Computed values

Task: estimate the HSE06-D3(BJ)//r²SCAN+rVV10 with a ωB97M-V cluster correction result for the etch step (*O)3SiF + H2O(g) → (*O)2SiF(OH) + *OH (H2O breaking the Si-O back bond; biaxially strained by -4%) on α-cristobalite SiO2(101) with 4.9 single silanols per nm² (1.50 nm² cell) (remark: not checked against measurements).
Answer: adsorption energy before reaction (negative if bound) -0.66 eV and reaction energy (from the separated reactants to the product) -0.27 eV

Task: estimate the r²SCAN on r²SCAN+rVV10 geometries result for a surface Zr atom (bonded to 6 O, and to N of the adsorbate; 1.5 Å below the adsorbate-free surface's top heavy atom) beside the adsorbed product of the step O-Zr(C5H5)(NMe2)2* + O3 → O-Zr(C5H5)(NMe2)(NMeCH2-OOOH)* (earlier: ZrCp(NMe2)3 binds at O-H and loses NMe2 as HNMe2) on hydroxyl-covered monoclinic ZrO2(-111) with a bridging OH density of 4.5 × 10¹⁴ cm⁻² (coverage 0.75 per nm²) (remark: the product may have lower forms).
Answer: Bader charge of Zr (ground state) 2.63 e and Bader charge of Zr (with the core hole, counting its charge) 2.67 e

Q: What does r²SCAN ΔSCF on r²SCAN+rVV10 geometries give for a C atom (in C4H10Ga; bonded to 2 H, C and Ga; one of 2 alike) of the adsorbed product of the step GaEt3 → GaEt2* + Et* on clean TiN(100) (coverage 0.86 per nm²) (remark: not checked against measurements; the product may have lower forms)?
A: The core-level C 1s binding-energy shift (relative to C bonded to 2 H, C and Ga in gaseous GaEt3, after adding the adsorbate-free surface's work function) is -2.61 eV, the initial-state part of the C 1s shift (relative to C bonded to 2 H, C and Ga in gaseous GaEt3, after adding the adsorbate-free surface's work function) is -0.42 eV and the final-state (screening) part of the C 1s shift (relative to C bonded to 2 H, C and Ga in gaseous GaEt3, after adding the adsorbate-free surface's work function) is -2.19 eV.

Q: What does r2SCAN give for a free-standing 0.48 nm diameter [110] nanowire of W2N [I41/amd] (9 atoms per repeat, as W6N3) (remark: not checked against measurements; partly reconstructed from the ideal cut; magnetic here, unlike the bulk, perhaps spuriously)?
A: The excess energy over the bulk crystal (0 K) is 1.685 eV/atom and the excess energy per nominal surface area (0 K) is 2.67 J/m².

Q: What does binary-encounter-Bethe (BEB) theory on Hartree-Fock orbitals with an ωB97M-V threshold give for gaseous Si(OMe)3(dmp) (name: (3-dimethylaminopropyl)trimethoxysilane) (remark: not checked against measurements)?
A: The total electron-impact ionization cross section at 10 eV is 0.351 Å², the total electron-impact ionization cross section at 12 eV is 0.764 Å², the total electron-impact ionization cross section at 15 eV is 2.92 Å², the total electron-impact ionization cross section at 20 eV is 8.89 Å², the total electron-impact ionization cross section at 30 eV is 18.9 Å² and the total electron-impact ionization cross section at 50 eV is 28.0 Å².

Q: What does HSE06 ΔSCF on r²SCAN+rVV10 geometries give for an F atom (bonded to Mo, and to Zn of the surface; one of 3 alike) of intact adsorbed MoF6 on clean (10-10) surface of wurtzite ZnO (coverage 0.75 per nm²) (remark: its lab check passed, but had no case like this; at best metastable, as a reacted form is lower; a bond of the surface opens)?
A: The core-level F 1s binding energy (from the vacuum level of the adsorbate-free surface, calibrated to one measured line) is 689.86 eV.

Task: estimate the r²SCAN on HSE06 geometries result for Hf on Al's site next to Ti on Al's site in wurtzite AlN [P63mc] (charge 0, spin 1, about C1 symmetry, nucleus: Al with 4 N at 1.85 to 1.90 Å, 3.15 Å from the atom with the most spin).
Answer: quadrupole coupling eQVzz/h of ²⁷Al 2.61 MHz and net spin on the atom (in its Voronoi cell) 0.011 electrons

Q: What does HSE06 on r²SCAN+rVV10 geometries give for a free-standing (100) film of 6 cation layers cut from antipolar orthorhombic (Pbca) Hf0.5Zr0.5O2 (indexed on a 10.0 × 5.2 × 5.1 Å cell, Hf and Zr in alternate planes, with 2 NH3 taken up on each face per 27 Å² cell) (remark: not checked against measurements; sensitive to the arrangement of H)?
A: The magnitude of the difference between its faces' vacuum levels is 0.00 eV.

Task: estimate the r²SCAN+rVV10 result for ZnO:Li,Ga (25 and 25 cat%, respectively), layered hexagonal structure with the layers fixed flat (stress-free, one quasi-random Zn24Li12Ga12O48 cell) (remark: not checked against measurements).
Answer: lattice constant a 3.395 Å and lattice constant c 4.311 Å

Q: What does LAK with a full core hole on r²SCAN geometries give for an O atom (neighbours Ga at 1.87 Å (which has 5 O), Zn at 1.90 Å (4 O), In at 2.05 Å (6 O)) in amorphous InGaZnO4 (cooled at 270 K/ps) (defect-free, quenched sample 5, rearranged to a lower form, 1 eV broadening, energy scale calibrated to ZnO's measured peak) (remark: such values missed their lab check; a learned potential made the glass)?
A: The onset of the O K-edge absorption (where the cross-section reaches 0.25 Mb) is 532.45 eV, the centroid of the O K-edge absorption (over 528 to 548 eV) is 538.62 eV, the peak energy of the O K-edge absorption (1st of 3 peaks) is 534.4 eV, the peak energy of the O K-edge absorption (2nd of 3 peaks) is 538.2 eV and the peak energy of the O K-edge absorption (3rd of 3 peaks) is 541.5 eV.

Q: What does r2SCAN give for Fe at an interstitial site in ferroelectric orthorhombic hafnium oxide?
A: The Bader charge of the Fe atom (defect charge -2) is -0.08 e.

Q: What does rev-vdW-DF2 give for AlI adsorbate on Al/Cu-terminated θ-phase CuAl2(101)?
A: The shortest bond from adsorbate Al to surface Cu is 2.52 Å, the shortest bond from adsorbate Al to surface Al is 2.74 Å and the Al-I bond length within the adsorbate is 2.53 Å.

Q: What does r2SCAN give for an O atom (bonded to 3 In and 1 Ga at 1.87 to 2.47 Å) in amorphous indium-gallium oxide (1:2 In:Ga) (defect-free, quenched sample 5) (remark: such values missed their lab check; a learned potential made the glass)?
A: The quadrupole coupling C_Q of ¹⁷O is 2.39 MHz and the field-gradient asymmetry η is 0.40.

Task: estimate the LAK on r²SCAN geometries result for an O atom (neighbours Ga at 1.85 Å (which has 4 O), In at 2.00 Å (5 O), In at 2.03 Å (5 O); 2.68 Å from the defect) at an O vacancy holding one H (charge +1; as H on metal; the missing O was bonded to 3 In and 1 Ga; nearest metals Ga at 1.9 Å, In at 2.3 Å, In at 2.6 Å, In at 2.7 Å and Ga at 3.6 Å) in amorphous indium-gallium oxide (1:1 In:Ga) (remark: such values missed their lab check; a learned potential made the glass).
Answer: quadrupole coupling C_Q of ¹⁷O 4.96 MHz and field-gradient asymmetry η 0.41

Task: estimate the r2SCAN result for C on As's site next to C on As's site in CuAu-I ordered InGaAs2 [P-4m2] (an ordered alloy, in its lowest form at each charge) (remark: the pair may not be bound; not checked against measurements).
Answer: transition level above valence band (+2/-2) 0.23 eV, pressure coefficient of the transition level's height above the valence band (+2/-2) -80 meV/GPa and pressure coefficient of the transition level's depth below the conduction band (+2/-2) 176 meV/GPa

Task: estimate the r2SCAN result for P-4m2 InAlP2 doped with 1.4×10²¹ cm⁻³ Cd (12.5% of the Al sites) (ordered alloy, periodic array of neutral dopants, at the undoped r2SCAN lattice, no spin-orbit coupling) (remark: the same calculation in HSE06 missed its lab check).
Answer: optical effective mass (undoped host with as many holes in rigid bands) 0.694 m_e and unscreened plasma energy (undoped host with as many holes in rigid bands) 1.64 eV